r²SCAN on r²SCAN+rVV10 geometries gives an O atom (bonded to H and C; donating an H bond to O) of intact adsorbed hexafluoroacetylacetone (enol) on fluorinated (001) surface of monoclinic HfO$_{2}$ with a bridging F coverage of 7.6 nm⁻² (adsorption density 0.95 nm⁻²) (remark: one of several forms of this termination; the surface is metastable, as it has a lower form; at best metastable, as a reacted form is lower) a Bader charge of O (ground state) of -1.20 e, a Bader charge of O (with the core hole, counting its charge) of -0.89 e and an adsorbate's gain of Bader electrons with the core hole (which overstates the charge transfer) of 0.22.